Calculated properties

[GGA-PBEsol] RhAl in Pm-3m, #221, tensile axis ∥ [100], all other σij = 0 (remark: not checked against measurements; in r2SCAN an instability sets in before the peak): engineering tensile strain at the peak stress = 55 %
[r²SCAN] Cu3Sn in Pmmn, D0a structure, axes b < c < a, in tension along [100], other stresses relaxed (remark: not checked against measurements): engineering tensile strain at the peak stress = 10 %
[RPBE] Co in P63/mmc, #194, tensile axis ∥ [2-1-10], all other σij = 0 (remark: not checked against measurements; the functionals may not fail in the same way): engineering tensile strain at the peak stress = 7.0 %
[RPBE] ZnS in F-43m, #216, tensile axis ∥ [100], all other σij = 0 (remark: not checked against measurements; in r2SCAN an instability sets in before the peak): engineering tensile strain at the peak stress = 50 %
[r²SCAN] NaCl in Fm-3m, #225, tensile axis ∥ [100], all other σij = 0 (remark: not checked against measurements; in r2SCAN an instability sets in before the peak): engineering tensile strain at the peak stress = 16.2 %
[RPBE] Ni2Al3 in P-3m1, D513 structure, in tension along [0001], other stresses relaxed (remark: not checked against measurements): engineering tensile strain at the peak stress = 20 %
[r²SCAN] HfC in Fm-3m, in tension along [111], other stresses relaxed (remark: not checked against measurements; in r2SCAN an instability sets in before the peak): engineering tensile strain at the peak stress = 35 %
[GGA-PBEsol] CoSi in P213, B20 structure, in tension along [110], other stresses relaxed (remark: not checked against measurements): engineering tensile strain at the peak stress = 14.1 %
[GGA-PBEsol] ZrO2 in P42/nmc, #137, tetragonal structure, uniaxial tension along [110], other stresses relaxed (remark: not checked against measurements; in r2SCAN an instability sets in before the peak): engineering tensile strain at the peak stress = 48.8 %
[RPBE] CaO in Fm-3m, #225, tensile axis ∥ [100], all other σij = 0 (remark: not checked against measurements; in r2SCAN an instability sets in before the peak): engineering tensile strain at the peak stress = 17.5 %